Co6AlAgCu6 (Pm, monoclinic) by EAM (force field) -> Hill-averaged shear modulus GH 35.77 GPa, Young's modulus (Voigt–Reuss–Hill average) 97.80 GPa, highest Γ-point phonon frequency of the simulation cell 373.4 cm-1, enthalpy of mixing ΔH_mix from the R3m end members Co3AgCu3 and Co3AlCu3 0.137 meV atom⁻¹, VRH Poisson's ratio 0.367, polycrystalline longitudinal elastic wave velocity vl 4.519 km/s
LaY5Sb6 (C2/m, monoclinic), (010) face, slab thickness = 19.6 Å by r2SCAN meta-GGA -> specific surface energy 1.16 J m⁻²
La2Pd5P2 (P4/mmm), neutral C interstitial, 36-atom cell by optB88-vdW -> electronic density of states near the Fermi level (within about 0.4 eV) 0.347 states/eV per atom
BaScO3 (Pm-3m, cubic), Bi-for-Sc substitution (Bi(Sc)), 1-in-8 replacement by DFT-LDA (remark: doubtful: it includes the strain energy of another functional's geometry) -> substitution energy 4.78 eV